rev-vdW-DF2 run on gaseous Al2(NHtBu)2(NMe2)4, from the crystal with space group P21/c, 2 formula units per primitive cell finished: lowest harmonic frequency = 19 1/cm
rev-vdW-DF2 run on gaseous Ca(C14H23)2(thf) (C14H23 has SMILES CC(C)c1cc(C(C)C)c(C(C)C)[cH-]1), from the C2/c structure with 2 formula units per primitive unit cell, hypothetical, modelled on the Sr analogue's crystal packing finished: lowest harmonic frequency = 17 1/cm
rev-vdW-DF2 run on gaseous Al(hfac)3, from the P21/c structure with 4 formula units per primitive unit cell, hypothetical, modelled on the Cr analogue's crystal packing finished: lowest harmonic frequency = 5 1/cm
rev-vdW-DF2 run on gaseous In(C7H14NOS)3 (C7H14NOS has SMILES CC(C)N(C(=O)[S-])C(C)C), from the crystal with space group P-1, 2 formula units per primitive cell finished: lowest harmonic frequency = 10 1/cm